Calculated properties

Si(110) with each topmost Si atom capped by a single H, band of the symmetric Hf-Cl stretch of Cl bonded to Hf (one mode per cell) at the reacting site after the step Si-H* + HfCl4 → Si-HfCl3* + HCl, 1.3 nm² cell
functional: DFT-PBEsol
remark: the product may have lower forms
average length of the bonds undergoing the stretching vibration: 2.297 Å

Si dangling bond (Si_3≡Si•) with added H near the Al₂O₃/Si(001) interface, 0.9 Å into the Si from interface 1, the upper (001) face of Si against Al2O3
functional: hybrid DFT (HSE06)
remark: one site in one model; a lower structure may be missing; this method missed its lab check
binding energy E_b (> 0 if bound) with respect to the H interstitial 7.9 Å deep in Si, for E_F at the Si VBM: 1.73 eV
E_bind w.r.t. interstitial H lying 7.9 Å into the Si (mid-gap Fermi energy in Si, positive for exothermic binding): 2.34 eV
hydrogen binding energy relative to its interstitial position 7.9 Å into the silicon (Fermi energy at the conduction-band minimum of Si, positive if favourable): 1.68 eV

Si substituting for Mo at the asymmetric 60° grain boundary (-9 3 4)/(-5 -1 20) in C11b MoSi2, lowest arrangement found, 3.32 antisite atoms per nm²
functional: PBEsol + Landauer transport
remark: the same calculation in r2SCAN missed its lab check on pure metals' clean boundaries; includes any change in the boundary's own structure; a lower structure may exist; sensitive to the cell, as the crystal has few channels
change in specific resistance relative to the clean grain boundary: 3.7 fΩ m²

clean W(110) surface, C atom (bonded to H and 2 C) of intact adsorbed RuCp2, coverage 0.88 per nm²
functional: r2SCAN ΔSCF on r2SCAN+rVV10 geometries
remark: its lab check passed, but had no case like this; partly dissociated, with a bond stretched by over 18%
Fermi-referenced C 1s XPS binding energy calibrated to a single measured peak: 284.23 eV

4H-SiC (P63mc), P on C's site next to a vacancy of C, 4H polytype, charge 0, spin 1/2, on the hexagonal site of C and the quasi-cubic site of C, about Cs symmetry, nucleus: Si with 3 C at 1.90 to 1.92 Å, with the most spin, mean of 2 alike
functional: DD-PBE0 on HSE06 geometries
remark: this charge is never the stable one
atomic spin population (Voronoi partitioning): 0.222 electrons

a-HfO₂ slab with 6.7 surface OH per nm², reaction O-H* + HfCl4 → O-HfCl3* + HCl at a full inhibitor layer of iodoethane (bound by EtI → C2H5* + I*; 1.7 per nm²), 1.19 nm² cell, gas at 10 Pa
functional: transition-state theory on HSE06-D3(BJ)//r2SCAN+rVV10
remark: not checked against measurements; one patch of a glass that a learned potential made; with estimated vibrations
Arrhenius activation energy E_a with the adsorbed state as initial state, T = 250 °C: 1.27 eV
log10 k_fwd (k_fwd in s⁻¹, adsorbed reactant) at 250 °C: 0.8
log10(k_rev/s⁻¹) at 250 °C: 9.4
log10 of the reactive sticking probability at 250 °C: -0.1

amorphous In-Ga-Zn oxide (In:Ga:Zn = 1:2:1), Ga atom (bonded to 4 O; 2.69 Å from the defect) at interstitial H (charge +1; as a hydroxyl; nearest metals Ga at 2.4 Å, Ga at 2.4 Å, Zn at 2.4 Å, Ga at 2.7 Å and Zn at 2.9 Å)
functional: HSE06 on r2SCAN geometries
remark: such values missed their lab check; a learned potential made the glass
C_Q(⁷¹Ga): -7.1 MHz

h-BN (P63/mmc), O on N's site, at the measured lattice, charge +1, atom: N with 3 B at 1.41 to 1.47 Å, 2.5 Å from the defect
functional: HSE06 ΔSCF on r2SCAN geometries
remark: such values missed their lab check
N 1s core-level binding energy shift from the defect-free crystal: 1.40 eV

amorphous Si3N4 with 4.3 NH2 and 4.3 NH per nm², reaction N-H* + WF6 → N-WF5* + HF, 1.16 nm² cell, gas at 10 Pa
functional: transition-state theory on r2SCAN+rVV10
remark: this method missed its lab check on sticking probabilities; its edge-sharing tetrahedra may be unusually reactive; one patch of a glass that a learned potential made; the saddle may be that of another motion; the slab has a lower form
log10(k_rev/s⁻¹) at 250 °C: 12.5
log10 of the reactive sticking probability at 250 °C: -0.2

the reaction CH3CH2CH2CH* → CH3CH2CH2C* + H* on Si-terminated C54-TiSi2(111)
functional: RPBE//rev-vdW-DF2
remark: not checked against measurements
reaction energy at infinite separation of the adsorbed species: 0.14 eV

the gas-phase ion-pair formation e⁻ + SnCl2(NHMe2) → SnCl(NHMe2)⁺ + Cl⁻ + e⁻
functional: B2GP-PLYP-D3(BJ)//ωB97X-D3(BJ)
remark: not checked against measurements
thermodynamic threshold energy at 0 K: 6.57 eV

reaction Rh(acac)3(g) + AlH3(N(CH3)3)(g) → RhAl(s) + N(CH3)3(g) + 3 CH2CCHCCH(g) + 6 H2O(g), acac: acetylacetonate
functional: RPBE//rev-vdW-DF2
remark: this method missed its lab check, putting depositions too far uphill
ZPE-uncorrected reaction energy (electronic energies only): 6.95 eV
reaction free energy ΔG(T = 200 °C, p_i = 1 bar for each gas): -0.05 eV
reaction free energy ΔG(T = 300 °C, p_i = 1 bar for each gas): -1.42 eV
reaction free energy ΔG(T = 400 °C, p_i = 1 bar for each gas): -2.77 eV